Computed values

With r2SCAN+rVV10, we obtain for the reaction O-H* + SiMe3(NHSiMe3) + H2O → O-SiMe3* + SiMe3(NH2) + H2O (first ligand exchange) on (101)-oriented alpha-cristobalite SiO2 with a silanol number of 4.9 OH/nm2 (all single silanols) (1.63 nm² supercell) a zero-point energy correction to the activation barrier from the adsorbed state of 0.03 eV, a ΔZPE‡ relative to the separated reactants of 0.16 eV, a zero-point correction to the co-adsorption energy of both molecules before reaction of 0.13 eV and a ZPE correction to the reaction energy from separated reactants to separated products of 0.01 eV.